First-principles data

At the PBEsol ΔSCF on r²SCAN+rVV10 geometries level, a surface Hf atom (bonded to 4 O and 2 H, and to Si of the adsorbate; 0.8 Å below the adsorbate-free surface's top heavy atom) beside intact adsorbed SiH4 on bare m-HfO2(001) surface (0.95 nm⁻² coverage) (remark: its lab check passed, but had no case like this; the surface is metastable, as it has a lower form; at best metastable, as a reacted form is lower; a bond of the surface opens; less sure for a transition metal in a compound) shows a core-level Hf 4f7/2 binding-energy shift (relative to the substrate's own line) of -0.08 eV.